{"compound": "unsupported (001) nanosheet comprising 8 cationic layers of t-ZrO2 (P42/nmc)", "system": "orientation given for a 3.6 × 3.6 × 5.2 Å bulk cell, each surface carrying 2 adsorbed H2O per 26 Å²", "method": "PBEsol on r²SCAN+rVV10 geometries", "remark": "not checked against measurements; it may have no barrier to the lower form; sensitive to the arrangement of H; only metastable", "abs. face-to-face vacuum-level offset [eV]": 0.01}
{"compound": "a free-standing (010) film of 6 cation layers cut from polar orthorhombic (Pca21) Hf0.5Zr0.5O2", "system": "polar axis c, Hf and Zr in alternate planes, with 1 × (O replaced by NH) on each face per 27 Å² cell", "method": "PBEsol on r²SCAN+rVV10 geometries", "remark": "not checked against measurements; sensitive to the arrangement of H", "abs. face-to-face vacuum-level offset [eV]": 0.03}
{"compound": "unsupported (101) nanosheet comprising 6 cationic layers of t-HfO2 (P42/nmc)", "system": "orientation given for a 3.6 × 3.6 × 5.2 Å bulk cell, each surface carrying 2 adsorbed H2O per 45 Å²", "method": "r²SCAN on r²SCAN+rVV10 geometries", "remark": "not checked against measurements; sensitive to the arrangement of H", "abs. face-to-face vacuum-level offset [eV]": 0.08}